PdCuSb2 (P-3m1); r2SCAN+rVV10; crystal density 8.69 g/cc; atomisation energy per atom 3.76 eV atom⁻¹; electronic density of states at the Fermi level N(E$_{F}$) 0.398 per eV per atom
PaNiAg$_{4}$ (P4/nmm); DFT (r2SCAN); crystal density 11.34 g/cc; energy above the lowest-energy combination of other phases 83 meV per atom; atomisation energy per atom 3.78 eV atom⁻¹; electronic density of states at the Fermi level N(E$_{F}$) 0.56 per eV per atom
hexagonal osmium monoboride; DFT (r2SCAN); crystal density 16.18 g/cc; atomisation energy per atom 7.42 eV atom⁻¹; electronic density of states at the Fermi level N(E$_{F}$) 0.237 per eV per atom
Ni$_{2}$TiSiO$_{6}$ (P$\bar{1}$); r2SCAN+U; crystal density 4.69 g/cc; energy above the lowest-energy combination of other phases 31 meV per atom